DFT results

bond-breaking step HCHO* → CH₂* + oxygen adatom on rhodium (111) with a preadsorbed PF₃ density of 3.0 nm⁻², 1.01 nm² of surface per periodic cell / optB88-vdW//rev-vdW-DF2 (remark: the same calculation in rev-vdW-DF2 missed its lab check on clean surfaces' barriers; any barrier to entering the layer is left out) / energy of the transition state relative to the gas-phase reactant -0.10 eV
loss of one H atom from adsorbed (CH₃)₃CNH₂ to the Mo(110) surface, leaving (CH₃)₃CNH* and H*, at an iodine precoverage of 5.3 atoms per nm², 1.12 nm² of surface per periodic cell / r2SCAN+rVV10//rev-vdW-DF2 (remark: the same calculation in rev-vdW-DF2 missed its lab check on clean surfaces' barriers; the layer rearranges into a higher form than its reference, and a lower one may exist; any barrier to entering the layer is left out) / energy of the transition state relative to the gas-phase reactant 0.14 eV
reaction IrCp(CO)2* → Ir(CO)2* + (Cp)* on Ir(111) precovered with 5.0 O per nm², 1.61 nm² of surface per periodic cell / optB88-vdW//rev-vdW-DF2 (remark: the same calculation in rev-vdW-DF2 missed its lab check on clean surfaces' barriers; DFT didn't follow the whole path) / energy of the transition state relative to the gas-phase reactant -2.31 eV / energy of the transition state less that on the clean surface, both relative to the gas 0.71 eV
bond-breaking step CH₃CH₂I* → C₂H₅* + iodine adatom on ruthenium (0001) with a preadsorbed CH₂CHCHCH₂ density of 2.0 nm⁻², 1.02 nm² of surface per periodic cell / r2SCAN+rVV10//rev-vdW-DF2 (remark: the same calculation in rev-vdW-DF2 missed its lab check on clean surfaces' barriers; the barrier may be too low, as DFT didn't follow the whole path; any barrier to entering the layer is left out; the top lies below the separated reactants or products) / energy of the transition state relative to the gas-phase reactant -1.36 eV
reaction HF* → F* + H* on Si-terminated Mo₃Si(110) precovered with 8.9 F per nm², 1.35 nm² of surface per periodic cell / RPBE//rev-vdW-DF2 (remark: the surface itself rearranges; any barrier to entering the layer is left out) / energy of the transition state relative to the gas-phase reactant 0.58 eV
WOF₄* dissociation to WOF₃* + F* over Si-precovered, Si-terminated tetragonal WSi₂(112) (14.5 adatoms/nm²), 1.24 nm² of surface per periodic cell / optB88-vdW//rev-vdW-DF2 (remark: the same calculation in rev-vdW-DF2 missed its lab check on clean surfaces' barriers; the search may have missed a lower arrangement of the layer) / energy of the transition state relative to the gas-phase reactant -0.49 eV
the reaction Ni(iPr-dad)2* → Ni(CH3CH(CH3)NCHCHNC(CH3)CH3)(iPr-dad)* + H* on Ni/Si-terminated NiSi(111) precovered with 3.9 I per nm², 1.54 nm² cell, iPr-dad: 1,4-diisopropyl-1,4-diazabutadiene / r2SCAN+rVV10//rev-vdW-DF2 (remark: the same calculation in rev-vdW-DF2 missed its lab check on clean surfaces' barriers; any barrier to entering the layer is left out) / energy of the transition state relative to the gas-phase reactant -0.90 eV
NbBr₄–Br bond-breaking step NbBr₅* → NbBr₄* + Br* on Si-terminated NbSi₂(101̄2) with 6.5 CH₃ nm⁻² preadsorbed, 1.53 nm² of surface per periodic cell / r2SCAN+rVV10//rev-vdW-DF2 (remark: the same calculation in rev-vdW-DF2 missed its lab check on clean surfaces' barriers; the barrier may be far too high, as the path may not begin at the reactant's lowest pose; the surface itself rearranges; the layer rearranges into a higher form than its reference, and a lower one may exist; may include a further rebuilding of the surface; any barrier to entering the layer is left out; only an estimate, as no saddle converged) / energy of the transition state relative to the gas-phase reactant -0.29 eV